Simulation summary

Compound & Case & Functional & Equilibrium length of the newly formed Sr-Cl bond in the optimized product structure [Å] \\
\hline
bare tetragonal SrTiO3(001), SrO-ended & etch step *Sr + *OH + HCl(g) → *Sr-Cl + H2O(g) (HCl turning OH into H2O, with its Cl going to Sr; once the site has reacted with 1 HCl), 1.21 nm² cell & r2SCAN+rVV10 & 2.94 \\